{"compound": "Zr2NbAl9", "space_group": "C2/m, #12", "method": "MACE-MPA-0 (machine-learned potential)", "incompressibility [GPa]": 124}
{"compound": "Sr3Ir2O7", "space_group": "Ccce, #68", "system": "-2% uniaxial strain along [100]", "method": "SevenNet-l3i5 (machine-learned potential)", "cell volume per atom [A^3/atom]": 13.6}
{"compound": "Sc2Ge2Te5", "space_group": "P-3m1", "system": "+1.6% biaxial strain in the (0001) plane, other dimensions held", "method": "LDA (VWN)", "calculated VBM–CBM gap [eV]": 0.76}
{"compound": "Cd4GeS6", "space_group": "Cc, #9", "method": "PBEsol", "heat of formation [eV/atom]": -0.56}
{"compound": "Y2LuScO6", "space_group": "R3", "system": "R3 order with 54% unlike pairs", "method": "SevenNet-l3i5 (machine-learned potential)", "total energy minus that of the R3 configuration in which 100% of pairs are unlike [meV atom⁻¹]": 4.916}
{"compound": "Nb3WPd4Si4", "space_group": "Pm", "method": "MACE-MPA-0 (machine-learned potential)", "incompressibility [GPa]": 218}
{"compound": "Zr4CoCu", "space_group": "I422, #97", "method": "MACE-MPA-0 (machine-learned potential)", "heat of formation [eV/atom]": -0.18}
{"compound": "SnBiSbTe4", "system": "2D sheet, +3% biaxial strain in its plane", "method": "HSE06@PBE", "calculated Eg (direct) [eV]": 1.042}
{"compound": "MnTaS4", "space_group": "P-6m2, #187", "system": "at 0.5 GPa", "method": "PBEsol", "DOS near EF (about ±0.2 eV) [states/eV per atom]": 0.684, "spin polarisation in the vicinity of the Fermi level [%]": 31.54, "largest local spin magnetic moment μ_spin [μ_B]": 1.356}
{"compound": "ScGaAs2O8", "space_group": "P-4", "method": "revPBE", "heat of formation [eV/atom]": -1.73}
{"compound": "GaBP2", "space_group": "P3m1, #156", "system": "-1% uniaxial strain along [0001]", "method": "PBE", "average lateral strain [%]": 0.146}
{"compound": "ZnCrNiO4", "space_group": "Imma", "method": "r²SCAN", "largest local spin magnetic moment μ_spin [μ_B]": 2.640}